FeIr3 (Pm-3m): calculated and measured properties

### Lattice constant a
| source | value | notes |
|---|---|---|
| experiment | 3.792 Å | chengdeite |
| DFT-r2SCAN | 3.811 Å | calculated |
| DFT-PBEsol | 3.746 Å | calculated |

### Density
| source | value | notes |
|---|---|---|
| experiment | 19.3 g/cm³ | chengdeite, X-ray density |
| DFT-r2SCAN | 19.05 g/cm³ | calculated |
| DFT-PBE | 18.93 g/cm³ | calculated |
| DFT-PBEsol | 19.62 g/cm³ | calculated |